We ran HSE12s on the Pt2Ti2Mg (101) surface (P4/mbm) (9.6 Å thick film) and found that its WF is 3.66 eV.
When the (100) surface of RuPtNi2 (I-4m2) (3.6 Å film) is calculated with r²SCAN, the WF is 5.06 eV.
When the (101) surface of TiBi2 (I4/mcm) (8.9 Å film) is calculated with GGA-PBEsol, the WF is 4.04 eV.
We ran HSE on a (100) film of Pd2YSi2 (≈8 Å thick, Pd → Pt substitution at the outermost Pd sites) and found that its WF is 4.36 eV.
When the GaV4MgC2 (11-20) surface (P-6m2) (7.3 Å thick film) is calculated with HSEsol, the WF is 3.57 eV.
When the L12 Pd3V (111) surface (11.1 Å thick film) is calculated with optB86b-vdW, the WF is 5.12 eV.
When a (10-10) film of AlAg5 (film thickness ca. 9 Å, Miller–Bravais indices {11-20} in the hexagonal parent, Au substitution at the outermost Ag positions) is calculated with r²SCAN, the WF is 4.86 eV.
We ran DFT-LDA on the Pd3Sb2 (010) surface (Ibam) (10.9 Å thick film) and found that its WF is 4.65 eV.
When the (100) surface of Hf2PdSi2 (C2/m) (17.9 Å film) is calculated with HSE, the WF is 4.05 eV.
When the Al4CuNi2 (11-20) surface (R-3m) (4.1 Å thick film) is calculated with GGA-PBEsol, the WF is 4.67 eV.
We ran TASK on the (110) surface of HfZr5Ru4 (P4/mmm) (4.6 Å film) and found that its WF is 3.45 eV.
When the (100) surface of SrPdAuSn2 (P4/nmm) (9.3 Å film) is calculated with DFT-LDA, the WF is 3.90 eV.
When the Cu6Pt (10-11) surface (R-3m) (10.4 Å thick film) is calculated with GGA-PBEsol, the WF is 4.51 eV.
We ran r2SCAN+rVV10 on the Ni3Ti2Si4 (110) surface (Cmce) (7.0 Å thick film) and found that its WF is 4.70 eV.
When the SnIn2 (001) surface (C2/m) (13.0 Å thick film) is calculated with GGA-PBEsol, the WF is 4.17 eV.
When the (001) surface of CoGaGe (P4/nmm) (10.9 Å film) is calculated with DFT-LDA, the WF is 4.90 eV.
We ran GGA-PBEsol on a (001) film of Pd2Ni (about 12 Å thick ({110} on the underlying cubic axes), with Pt for the outermost Pd) and found that its WF is 5.25 eV.
We ran r²SCAN on the RhCaSi (100) surface (P4/nmm) (10.2 Å thick film) and found that its WF is 3.36 eV.
We ran GGA-PBEsol on the NbSiSb (100) surface (P4/nmm) (7.3 Å thick film) and found that its WF is 4.39 eV.
We ran r2SCAN-L on the (10-10) surface of CaZnPb (P63mc) (12.2 Å film) (remark: doubtful) and found that its WF is 3.94 eV.
We ran r²SCAN on vanadium-site Mn in a sheet of VTe4 (substituted fraction x = 1/4) and found that its WF is 5.22 eV.
We ran r2SCAN+SOC on the (110) surface of HfZrAg2 (P4mm) (12.1 Å film) and found that its WF is 4.23 eV.
When the Ga2PdRu (110) surface (Fm-3m) (4.3 Å thick film) is calculated with r2SCAN+SOC, the WF is 4.66 eV.
We ran r2SCAN+rVV10 on the (001) surface of Ni2AlP (P21/c) (7.8 Å film) and found that its WF is 4.74 eV.
We ran GGA-PBEsol on a (001) film of ZrWSi (about 8 Å thick (on the ordered crystal's own axes)) and found that its WF is 4.21 eV.
When the VLuO3 perovskite (001) surface (5.1 Å thick film) is calculated with WC, the WF is 3.42 eV.
We ran r²SCAN on a (11-20) film of Hg2Yb (thickness: approx. 10 Å) and found that its WF is 3.89 eV.
We ran GGA-PBEsol on a (110) film of AuPtFe2 (≈8 Å thick, Au → Cu substitution at the outermost Au sites) and found that its WF is 4.76 eV.
When a neutral Se-on-Ga antisite defect in a sheet of GaNi5Se2 (32-site supercell) is calculated with SCAN+rVV10, the WF is 4.72 eV.
We ran GGA-PBEsol on the (110) surface of V5Al4 (I4/mmm) (18.4 Å film) and found that its WF is 4.68 eV.
We ran GGA-PBEsol on the (110) surface of Ta8V (I4/mmm) (13.8 Å film) and found that its WF is 4.84 eV.
We ran HSE12s on a (110) film of ZnTi2Zr3 (≈9 Å thick, Ti → Mn substitution at the outermost Ti sites) and found that its WF is 3.52 eV.